monoclinic zirconia, La–Cl complex (La_Zr–Cl_O), q = -1, S = 1/2, 3-fold coordinated O site with a mean Zr–O distance of 2.09 Å, approximate C1 symmetry; r2SCAN on HSE06 geometries; total chlorine spin population 0.01 electrons; total lanthanum spin population 0.00 electrons; total oxygen spin population 0.28 electrons; total zirconium spin population 0.70 electrons